Calculated properties

Cs2(NO2)(NO3) (space group Ima2) by HSE06 hybrid DFT → computed min. direct gap 4.29 eV, computed band gap with SOC 4.19 eV
Ge(TeO3)2 (space group P2_1/c) by HSE06+D3 → computed min. direct gap 5.43 eV, computed band gap with SOC 5.23 eV, crystallographic density D_x 5.39 g/cc, formation energy with respect to competing phases 14 meV/atom
GeSi2O6 (space group C2/c) by HSE06 hybrid DFT → computed min. direct gap 6.82 eV
Ca2Ge3O8 (space group C2/m) by HSE06 hybrid DFT → computed min. direct gap 5.41 eV, crystallographic density D_x 4.68 g/cc, formation energy with respect to competing phases 16 meV/atom
Na6Ge2Se7 (space group C2/c) by HSE06 hybrid DFT → computed min. direct gap 2.68 eV, computed band gap with SOC 2.62 eV
LiGa(CO3)2 (space group R-3) by HSE06 hybrid DFT → computed min. direct gap 6.68 eV, computed band gap with SOC 5.88 eV
RbGdHgSe3 (space group Cmcm) by HSE06 hybrid DFT → computed min. direct gap 2.22 eV, computed band gap with SOC 2.13 eV
α-lead fluoride by HSE06+D3 → computed min. direct gap 5.83 eV, computed band gap with SOC 5.21 eV, crystallographic density D_x 8.56 g/cc, formation energy with respect to competing phases -194 meV/atom [measured: density 8.24 g/cm³ (α, orthorhombic); PbF2 (CaF2 type, Fm-3m): band gap 5.0 eV (approximate); PbF2 (phase not stated): band gap 5.8 eV (300 K)]